Calculated properties

Task: estimate the r²SCAN+rVV10 result for Bi3Te4 [R-3m].
Answer: formation energy per atom -0.2 eV atom⁻¹

Q: What does r2SCAN meta-GGA give for tetragonal BaNi2Zn9 [I4_1/amd]?
A: The net spin moment is 0.0 μB/atom.

Task: estimate the r2SCAN meta-GGA result for monoclinic Sc2CuSi2 [C2/m].
Answer: bulk modulus B 115 GPa

Q: What does PBEsol+DMFT at 600 K with U = 6.5 eV and J = 0.93 eV give for NiOsO4 [Cmmm] (u: 6.5, j: 0.93, double counting: following, bands: pbesol, kelvin: 600)?
A: The spectral weight on magnetic ions normalised to the total at the poorer edge of the DMFT energy gap, assigned 0 if there is no gap or a broad band sets it is 0.00 %.